Calculated properties

r2SCAN+U run on Mn1 O3 Sn1 (Pnma, #62) finished: elastic constant (C44) = 79.6 GPa, elastic constant (C55) = 82.4 GPa, elastic constant (C66) = 76.8 GPa
r2SCAN+rVV10 run on C12H24Cl2CuMn2N4O8 (P-1, #2) finished: elastic constant (C11) = 32.1 GPa, elastic constant (C12) = 16.7 GPa, elastic constant (C13) = 15.6 GPa, elastic constant (C22) = 28.7 GPa, elastic constant (C23) = 10.3 GPa, elastic constant (C33) = 32.9 GPa
r²SCAN run on Al1 Ga2 Pd1 Pt2 Zr3 (Amm2, #38) finished: elastic constant (C44) = 76.3 GPa, elastic constant (C55) = 88.7 GPa, elastic constant (C66) = 91.3 GPa
r2SCAN+rVV10 run on S4 Sr1 Ta1 Tl1 (P2_1/m, #11) (remark: elastically unstable) finished: elastic constant (C11) = 48.2 GPa, elastic constant (C12) = 13.4 GPa, elastic constant (C13) = 19.8 GPa, elastic constant (C22) = 45.7 GPa, elastic constant (C23) = 11.2 GPa, elastic constant (C33) = 39.3 GPa
r²SCAN run on La3Ir4P4 (Immm) finished: elastic constant (C11) = 228 GPa, elastic constant (C12) = 110 GPa, elastic constant (C13) = 101 GPa, elastic constant (C22) = 267 GPa, elastic constant (C23) = 99.0 GPa, elastic constant (C33) = 242 GPa
r2SCAN+U run on Ag2PdCr2O6 (C2/m) finished: elastic constant (C44) = 5.9 GPa, elastic constant (C55) = 4.8 GPa, elastic constant (C66) = 70.8 GPa, elastic constant (C15) = 2.7 GPa, elastic constant (C25) = 1.5 GPa, elastic constant (C35) = 6.9 GPa
r²SCAN run on Ca1 Sn1 Zn1 (P6_3mc, #186) finished: elastic constant (C11) = 116 GPa, elastic constant (C12) = 36.4 GPa, elastic constant (C13) = 26.9 GPa, elastic constant (C33) = 71.8 GPa, elastic constant (C44) = 50.5 GPa
r²SCAN run on Ca1 Ge2 Mg1 Rh1 (I-4m2, #119) finished: elastic constant (C11) = 116 GPa, elastic constant (C12) = 58.5 GPa, elastic constant (C13) = 65.9 GPa, elastic constant (C33) = 158 GPa, elastic constant (C44) = 48.9 GPa, elastic constant (C66) = 39.3 GPa
r²SCAN run on alpha-KAl(NH2)4 finished: elastic constant (C44) = 7.0 GPa, elastic constant (C55) = 10.1 GPa, elastic constant (C66) = 10.0 GPa
r²SCAN run on GaSbO4 (I41md) finished: elastic constant (C11) = 437 GPa, elastic constant (C12) = 13.2 GPa, elastic constant (C13) = 153 GPa, elastic constant (C33) = 449 GPa, elastic constant (C44) = 113 GPa, elastic constant (C66) = 50.4 GPa
r²SCAN run on Ca2 In6 Pd1 (P-3m1, #164) finished: elastic constant (C11) = 78.0 GPa, elastic constant (C12) = 37.2 GPa, elastic constant (C13) = 49.2 GPa, elastic constant (C33) = 60.9 GPa, elastic constant (C44) = 16.5 GPa, elastic constant (C14) = -2.1 GPa
r2SCAN+rVV10 run on C12H8Cu2N4S3 (P2/c) finished: elastic constant (C46) = -0.6 GPa
r²SCAN run on N1 O1 Ti6 (P-31c, #163) finished: elastic constant (C11) = 294 GPa, elastic constant (C12) = 100 GPa, elastic constant (C13) = 88.4 GPa, elastic constant (C33) = 344 GPa, elastic constant (C44) = 103 GPa, elastic constant (C15) = -18.4 GPa
r2SCAN+U run on Mo1 O5 S1 (P-1, #2) finished: elastic constant (C11) = 120 GPa, elastic constant (C12) = 49.3 GPa, elastic constant (C13) = 65.6 GPa, elastic constant (C22) = 108 GPa, elastic constant (C23) = 55.7 GPa, elastic constant (C33) = 209 GPa
r²SCAN run on As1 Sc1 Y1 (P4/nmm, #129) finished: elastic constant (C11) = 149 GPa, elastic constant (C12) = 60.8 GPa, elastic constant (C13) = 38.9 GPa, elastic constant (C33) = 171 GPa, elastic constant (C44) = 56.7 GPa, elastic constant (C66) = 72.2 GPa
r2SCAN+U run on Al1 O6 Sc1 V2 (P1, #1) finished: elastic constant (C45) = -11.8 GPa, elastic constant (C46) = -6.8 GPa, elastic constant (C56) = 7.6 GPa
r²SCAN run on Al1 Na3 P2 (Ibam, #72) finished: elastic constant (C11) = 36.4 GPa, elastic constant (C12) = 23.4 GPa, elastic constant (C13) = 14.8 GPa, elastic constant (C22) = 60.9 GPa, elastic constant (C23) = 23.8 GPa, elastic constant (C33) = 56.8 GPa
r²SCAN run on Cu2 K1 S4 V1 (Ama2, #40) finished: elastic constant (C11) = 42.1 GPa, elastic constant (C12) = 15.0 GPa, elastic constant (C13) = 11.1 GPa, elastic constant (C22) = 35.9 GPa, elastic constant (C23) = 14.4 GPa, elastic constant (C33) = 91.4 GPa
r²SCAN run on ordered Rb0.5Li0.5NH2SO3 (P-1, #2) finished: elastic constant (C11) = 37.4 GPa, elastic constant (C12) = 11.9 GPa, elastic constant (C13) = 16.0 GPa, elastic constant (C22) = 40.3 GPa, elastic constant (C23) = 15.0 GPa, elastic constant (C33) = 49.8 GPa
r²SCAN run on CaFe2SiP (I4mm) finished: elastic constant (C11) = 185 GPa, elastic constant (C12) = 77.3 GPa, elastic constant (C13) = 65.1 GPa, elastic constant (C33) = 208 GPa, elastic constant (C44) = 81.9 GPa, elastic constant (C66) = 82.1 GPa
r2SCAN+rVV10 run on orthorhombic HgO finished: elastic constant (C11) = 137 GPa, elastic constant (C12) = 35.9 GPa, elastic constant (C13) = 55.4 GPa, elastic constant (C22) = 63.7 GPa, elastic constant (C23) = 26.7 GPa, elastic constant (C33) = 74.1 GPa
r2SCAN+rVV10 run on As2 Ba1 Sr1 Zn1 (Cmc2_1, #36) finished: elastic constant (C11) = 98.2 GPa, elastic constant (C12) = 32.9 GPa, elastic constant (C13) = 28.1 GPa, elastic constant (C22) = 78.1 GPa, elastic constant (C23) = 33.8 GPa, elastic constant (C33) = 53.9 GPa
r2SCAN+rVV10 run on C10H10Cu3N4O12 (P2_1/c, #14) finished: elastic constant (C46) = 10.3 GPa
r²SCAN run on Al2 Cu1 Ta1 (P4/mmm, #123) finished: elastic constant (C11) = 269 GPa, elastic constant (C12) = 102 GPa, elastic constant (C13) = 96.4 GPa, elastic constant (C33) = 270 GPa, elastic constant (C44) = 104 GPa, elastic constant (C66) = 117 GPa